First-principles data

| compound | symmetry | system | method | calculated electronic band gap [eV] |
|---|---|---|---|---|
| Nb4W5 | I4/mmm | +2.4% uniaxial strain along [110] | HSE03 | 0.00 |
| trigonal cesium scandium manganese iodide CsScMnI6 | #149 | (0001)-plane biaxial strain: +1.5% | HSE | 3.19 |